gas-phase reaction Y(iPr-fmd)3 + H2O → Y(OH)(iPr-fmd)2 + HiPr-fmd, iPr-fmd: N,N'-diisopropylformamidinato by ωB97M-V//PBE0-D3(BJ) (remark: not checked against measurements) → ΔH_298K for the reaction 46.5 kJ/mol, free energy change ΔG for the reaction at 298 K, 1 bar 20 kJ/mol, free energy change ΔG for the reaction at 500 K, 1 bar -1 kJ/mol, free energy change ΔG for the reaction at 700 K, 1 bar -22 kJ/mol
gas-phase reaction IrF5 + NH3 → IrF4(NH2) + HF by CCSD(T)//PBE0-D3(BJ) (remark: not checked against measurements; a ground state's spin is unsure) → ΔH_298K for the reaction -158.1 kJ/mol
gas-phase reaction PtF5 → PtF4 + F by ωB97M(2)//PBE0-D3(BJ) (remark: not checked against measurements; spin-orbit coupling is treated only roughly) → ΔH_298K of reaction 134.4 kJ/mol
gas-phase reaction WEt6 + NH3 → WEt5(NH2) + C2H6 by ωB97M(2)//PBE0-D3(BJ) (remark: not checked against measurements) → ΔH_298K for the reaction -114.3 kJ/mol
the gas-phase reaction tmeda → CH3N(CH3)CHCH2 + HN(CH3)2, tmeda: tetramethylethylenediamine by ωB97M-V//PBE0-D3(BJ) (remark: not checked against measurements) → ΔH_298K of reaction 51.6 kJ/mol
gas-phase addition pathway from WOF4 + SiH2Cl2 to W(SiH2ClO)ClF4 by PW6B95-D3(BJ)//ωB97X-D3(BJ) (remark: not checked against measurements) → 298 K reaction enthalpy -35.6 kJ/mol
gas-phase ligand-exchange reaction Ta(CH3)3Cl2 + BH3 → TaH(CH3)2Cl2 + BH2CH3 by r2SCAN-D4//ωB97X-D3(BJ) (remark: not checked against measurements) → 298 K reaction enthalpy -20.9 kJ/mol
the gas-phase reaction WOCl3 → WCl3 + O by r2SCAN+rVV10//PBE0-D3(BJ) (remark: not checked against measurements) → ΔH_298K of reaction 692.0 kJ/mol
gas-phase reaction HfCpCl3 → HfCl3 + Cp by optB88-vdW//PBE0-D3(BJ) (remark: not checked against measurements) → ΔH_298K of reaction 408.0 kJ/mol
the gas-phase oxidative addition RhCl(PF3)2 + CH3OH → RhH(CH3O)Cl(PF3)2 by PBE0-D3(BJ)//ωB97X-D3(BJ) (remark: the same calculation in ωB97M-V missed its lab check on transition metals' reaction enthalpies; a species has a lower, rearranged form) → 298 K reaction enthalpy 19.9 kJ/mol
gas-phase reaction AlH(CH3)F → Al(CH2)F + H2 by r2SCAN-D4//PBE0-D3(BJ) (remark: not checked against measurements; the program warned about an electronic state) → ΔH_298K of reaction 302.8 kJ/mol
gas-phase reaction NbH3Cp2 → NbH2(cyclo[CCHCHCHCH])Cp + H2 by optB88-vdW//PBE0-D3(BJ) (remark: not checked against measurements) → ΔH_298K of reaction 231.3 kJ/mol